Simulation summary

At the r2SCAN meta-GGA level, the Mo-Zn compound MoZn$_{4}$ in Im$\bar{3}$m shows a lowest optical-branch frequency at the BZ center (negative for an imaginary mode) of -35.71 cm-1.